r²SCAN+U gives CaTiTa(PO4)3 in R3c a magnetization M of 0.00 μB per atom.